Simulation summary

At the hybrid DFT (HSE06) level, lutetium monosilicate (Lu₂SiO₅) [C2/c, no. 15] shows a mean distance between the silicon site and the 6 closest atoms of 1.815 Å.